{"compound": "monoclinic Y2FeGe4", "space_group": "P21, No. 4", "method": "r2SCAN", "mean energy of a set of vacancies [eV]": 1.16}
{"compound": "Y3BiO6", "space_group": "R-3", "system": "(3-1-21) surface", "method": "r2SCAN", "surface energy [J/m2]": 1.05}
{"compound": "tetragonal Sr2HfO4", "space_group": "P42/ncm, No. 138", "system": "Ti atom occupying a Hf lattice site", "method": "r2SCAN, against HSE06's band edges", "defect's donor level, below the conduction-band bottom [eV]": 4.56, "defect's acceptor level, above the valence-band top [eV]": 4.44, "defect's deepest level, from the nearer band edge [eV]": 0.98}
{"compound": "orthorhombic Hf5Ga4", "space_group": "Pnma, No. 62", "method": "a learned potential, on slabs that it relaxed and DFT didn't", "mean surface energy of the equilibrium shape, from slabs that a learned potential relaxed and DFT didn't [J/m²]": 2.048, "share of the equilibrium shape on its main form of face, from slabs that a learned potential relaxed and DFT didn't [%]": 15, "flatness of the equilibrium shape, from slabs that a learned potential relaxed and DFT didn't": 1.01, "elongation of the equilibrium shape, from slabs that a learned potential relaxed and DFT didn't": 1.01, "sphericity of the equilibrium shape, from slabs that a learned potential relaxed and DFT didn't": 0.98}